First-principles data

electron-induced heterolysis TaF(NH2) → TaF⁺ + NH2⁻ in the gas phase by r2SCAN-D4//ωB97X-D3(BJ) (remark: not checked against measurements; a ground state's spin is unsure) => thermodynamic energy threshold E_thr at 0 K 11.54 eV
gas-phase EI fragmentation VF4 + e⁻ → [VF3]⁺ + F + 2e⁻ by PBE0-D3(BJ)//ωB97X-D3(BJ) (remark: not checked against measurements; a structure keeps a stray imaginary mode) => thermodynamic energy threshold E_thr at 0 K 14.66 eV
gas-phase ion-pair formation e⁻ + tBuOH → CH3C(CH2)(CH3)OH⁺ (rearranged) + H⁻ + e⁻, parent molecule: tert-butanol by r2SCAN-D4//ωB97X-D3(BJ) (remark: not checked against measurements) => thermodynamic energy threshold E_thr at 0 K 9.33 eV
gas-phase dissociative ionization e⁻ + AlMe2(SiH3) → AlMe2 + SiH3⁺ + 2 e⁻ by r2SCAN-D4//ωB97X-D3(BJ) (remark: not checked against measurements) => thermodynamic energy threshold E_thr at 0 K 11.14 eV